First-principles data

Crystal, Symmetry, Functional, Remark, Bulk modulus [GPa], experiment
CaS2, C2/c, MACE-MPA-0 (machine-learned potential), -, 47, -
Li2BeSn, F-43m, PBEsol, -, 53, -
FePt2Cd, P4/mmm, PET-OMat-S (machine-learned potential), -, 154, -
MgMn2NbO6, P1, HSE06, -, 155, -
Ti2WMoCo8, P3m1, SevenNet-l3i5 (machine-learned potential), -, 256, -
TaPt2Al5, I4/mmm, EAM (force field), doubtful: it relaxed to a cell whose proportions differ from the given one's by over 8%, 117, -
Mn3CoPtNi5, Pm, PET-OMat-S (machine-learned potential), -, 173, -
Ti2FePt9, P4/mmm, PET-OMat-S (machine-learned potential), not the ground state, 219, -
Fe7SnAl4, P-3m1, PBEsol, -, 144, -
fcc metallic silver, -, PET-MAD-S 1.6 (machine-learned potential), -, 84, bulk modulus 100 GPa (fcc)
HfTiSe2Te2, Cm, rVV10, -, 32, -
V3Mo2, R-3m, PBEsol, -, 231, -